WCo$_7$ [#25], (100) in-plane biaxial strain of +0.5% by DFT-PBE -> magnetic moment 1.09 μB/atom
bridgmanite (magnesium metasilicate) [#62] by RPBE -> calculated band gap 6.30 eV [lab value: MgSiO3 (enstatite, Pbca): band gap 8.8 eV (300 K, normal-incidence specular reflectance)]
Se$_3$MoO$_{12}$ [#99] by PET-MAD-S 1.6 (machine-learned potential) (remark: without LO-TO splitting) -> highest zone-center phonon 1035 cm-1
InAlSb$_2$ [#160] by DFT-PBE -> hole mass (harmonic mean over directions) 0.080 m_e
MoSeS (molybdenum sulfoselenide) [#12], (100) in-plane biaxial strain of +2% by GFN1-xTB (tight binding) (remark: doubtful: it relaxed to a cell whose proportions differ from the given one's by over 8%) -> volume 19.7 Å³/atom
GeSi3O8 [Pmmm] by PBE0@PBE -> calculated smallest direct gap 6.739 eV
AgGaSeTe [#160] by r²SCAN+D3(BJ) -> density of states within about 0.2 eV of the Fermi level 0.670 states/eV per atom, mean Fermi velocity 4.729 10⁵ m/s
Ge$_2$BiSbTe$_5$ [#1], P1-ordered, unlike-pair fraction 44% by PET-OMat-S (machine-learned potential) -> formation energy -0.10 eV/atom